Simulation summary

r2SCAN meta-GGA gives Cu diffusion along the Σ5 (001) twist GB in fcc Al (remark: this method missed its lab check) a relative energy of substitutional Cu, referenced to the most stable Cu state there of 0.00 eV, an E(Cu_Al + V_Al pair) − E(most stable Cu state there) of 0.40 eV and a relative stability of the Cu interstitial/interstitialcy (energy above the lowest-energy Cu state there) of 0.40 eV.